Q: What does r²SCAN+rVV10 give for monoclinic AgCrP2S6 (silver chromium thiophosphate) [No. 13] (+1.2% uniaxial strain along [001]) (remark: not the ground state)?
A: The largest atomic spin magnetic moment is 3.036 μB, the strain energy is 0.856 meV per atom and the applied uniaxial stress (σ > 0 for tension) is 1.217 GPa.